PET-OMAD-S (machine-learned potential) predicts that Ir2CuAl4 [R-3m] (+1.5% shear strain between [1-100] and [11-20]) (remark: without LO-TO splitting) has a top zone-centre optical mode of 363 cm⁻¹.